Calculated properties

wurtzite SiGe (No. 186) was studied in DFT-PBEsol, where its energy relative to the Pmna structure equals 14.61 meV/atom.